First-principles data

TlBi15O8F32(1-11) slab [P1] | r2SCAN+rVV10 (remark: may be polar) | surface energy 0.60 J/m2
GaZr4N3(10-13) slab [P6_3/mmc] | r2SCAN | surface energy 2.06 J/m2